We ran vdW-DF on C at the N position (C_{N}) in AuTi₃N (Cmcm, no. 63) (1 out of 6) and found that its near-Fermi-level density of states (DOS, window half-width ≈ 0.4 eV) is 0.797 states/eV per atom.
We ran r²SCAN on Ru at the Ir position (Ru_{Ir}) (next to 6 Hf, 4 Ir and 2 Mg) in Ir₆Hf₅Mg (C2/m, no. 12) (1 out of 12) and found that its unit-cell edge length a is 8.298 Å, its b-axis length is 13.16 Å, its c is 4.394 Å, its mean dopant-site bond length (CN = 12) is 2.905 Å and its atomic volume change ΔΩ/Ω0 is -0.103 %.